Calculated properties

r²SCAN predicts that Na4LiH5 (Immm) (remark: the crystal is unstable) has a ΔE for H2 release of 1.02 eV per molecule.

r²SCAN gives AlFeH6Li (R3, rhombohedral) (remark: the crystal is unstable) a ΔE for H2 release of -0.51 eV per molecule.